{"compound": "Al₆Re", "space_group": "Cmcm, #63", "system": "rhenium vacancy (V_Re)", "method": "PBEsol + dilute-defect thermodynamics with r2SCAN vibrations", "remark": "the same calculation in r2SCAN missed its lab check on diffusion in compounds", "log10 of the equilibrium concentration per lattice site at 400 °C (stoichiometric crystal)": -10.9, "log10 of the equilibrium concentration per lattice site at 400 °C (0.2 at.% excess Al)": -4.0, "log10 of the equilibrium concentration per lattice site at 400 °C (0.2 at.% excess Re)": -18.6}